When the gas-phase dissociative ionization e⁻ + SnF2(NH2)2 → SnF2(NH2)⁺ + NH2 + 2 e⁻ is calculated with r²SCAN-D4//ωB97X-D3(BJ) (remark: not checked against measurements; a structure keeps a stray imaginary mode), the 0 K thermochemical threshold energy is 11.70 eV.